DFT results

At the DFT-PBE level, orthorhombic AgCuGeO3 (Pmm2) shows a formation energy of -0.81 eV/atom. At the MACE-MPA-0 (machine-learned potential) level, CdCu2O3 (I-4m2) (remark: doubtful: it relaxed to a cell whose proportions differ from the given one's by over 8%; without LO-TO splitting) shows a highest zone-center phonon of 392 cm-1. According to DFT-PBE, cubic GaMo6As (Pm-3) has a volume of 15.3 Å³/atom. According to SCAN, AlBN2 (R3m) (+1% uniaxial strain along [0001]) has a theoretical band gap of 3.63 eV. At the DFT-PBE level, tetragonal Al7NiLa2 (I41md) shows a formation energy of -0.50 eV/atom. According to MACE-MPA-0 (machine-learned potential), tetragonal SnZrBa2O6 (P4/mmm) (remark: without LO-TO splitting) has a highest zone-center phonon of 662 cm-1. At the DFT-r2SCAN level, monoclinic MoWO6 (P21) (remark: doubtful) shows an electron effective mass of 0.49 m_e. According to GFN1-xTB (tight binding), rhombohedral Co3IrSi4 (R3) has a volume of 12.4 Å³/atom. At the rev-vdW-DF2 level, SnBr2 (P-3m1) shows a volume of 34.0 Å³/atom. According to DFT (LDA), hexagonal AgMgB2 (P-6m2) (6 GPa) has a volume of 11.7 Å³/atom. According to DFT-PBE, rhombohedral Co3PdGeSi3 (R3) ((0001) plane strained biaxially by +2%) has a density of states within about 0.2 eV of the Fermi level of 0.444 states/eV per atom, an energy relative to the unstrained cell of 8.329 meV/atom and a mean in-plane stress, positive in tension of 5.293 GPa. According to RPBE, a two-dimensional (2D) nanosheet of Sn2SO (remark: doubtful) has an ionization potential of 4.96 eV. According to MACE-MPA-0 (machine-learned potential), tetragonal Mn3Cd2MgTe6 (P4/mmm) (1 GPa) has a volume of 25.9 Å³/atom. At the DFT-PBEsol level, trigonal Hg2SSe (P3m1) ((0001) plane strained biaxially by +1.2%) (remark: without LO-TO splitting) shows a highest zone-center phonon of 239 cm-1. According to DFT-PBEsol, tetragonal molybdenum iron boride (P4/mbm) (+2% strain along [100], no Poisson relaxation) has a magnetic moment of 0.36 μB/atom. At the DFT-PBE level, rhombohedral CrW4 (R-3m) ((11-20) plane strained biaxially by -1%) shows a density of states within about 0.2 eV of the Fermi level of 0.540 states/eV per atom, an energy relative to the unstrained cell of 5.169 meV/atom and a mean in-plane stress, positive in tension of -5.273 GPa.